Simulation summary

1. ZrSe3 (zirconium triselenide), free-standing 2D crystal, -0.8% biaxial strain in its plane: optB86b-vdW energy relative to the unstrained cell 1.295 meV/atom, mean in-plane stress, positive in tension -0.969 N/m
2. CaB6 (calcium hexaboride) (Pm-3m), +2.4% biaxial strain in the (110) plane: rVV10 energy relative to the unstrained cell 10.08 meV/atom, mean in-plane stress, positive in tension 6.374 GPa
3. Ta2VMoP4 (Pm), -1% uniaxial strain along [010]: PET-OMAD-S (machine-learned potential) energy relative to the unstrained cell 0.843 meV/atom, uniaxial stress, positive in tension -1.839 GPa
4. Pb2ZrSnO6 (I4mm), +1% biaxial strain in the (001) plane: MACE-MPA-0 (machine-learned potential) energy relative to the unstrained cell 1.955 meV/atom, mean in-plane stress, positive in tension 2.128 GPa
5. SnSSe, free-standing 2D crystal, +2.4% biaxial strain in its plane: PBE+D3(BJ) energy relative to the unstrained cell 10.66 meV/atom, mean in-plane stress, positive in tension 1.802 N/m
6. Ga2AlP3 (P3m1), +2% uniaxial strain along [0001], other dimensions held: GFN1-xTB (tight binding) energy relative to the unstrained cell 3.602 meV/atom, uniaxial stress, positive in tension 2.573 GPa
7. Ba3SrTa2O9 (P-3m1), -0.8% biaxial strain in the (11-20) plane: PET-MAD-S 1.6 (machine-learned potential) energy relative to the unstrained cell 1.249 meV/atom, mean in-plane stress, positive in tension -1.655 GPa
8. SiGe5N8 (Pm), +1.5% biaxial strain in the (001) plane: PBEsol energy relative to the unstrained cell 5.839 meV/atom, mean in-plane stress, positive in tension 5.255 GPa
9. L12 Pd3Sn (Pm-3m), +0.5% uniaxial strain along [111]: rev-vdW-DF2 energy relative to the unstrained cell 0.241 meV/atom, uniaxial stress, positive in tension 0.982 GPa
10. ZrVWC2 (R3m), -1.2% biaxial strain in the (0001) plane: PET-OMat-S (machine-learned potential) energy relative to the unstrained cell 4.605 meV/atom, mean in-plane stress, positive in tension -4.847 GPa
11. WSeTe, sheet, -2.4% biaxial strain in its plane: Stillinger-Weber (force field) energy relative to the unstrained cell 15.81 meV/atom, mean in-plane stress, positive in tension -3.285 N/m
12. Ba3SrSn4O12 (Pmm2), -1.2% uniaxial strain along [100]: PBEsol energy relative to the unstrained cell 1.571 meV/atom, uniaxial stress, positive in tension -2.891 GPa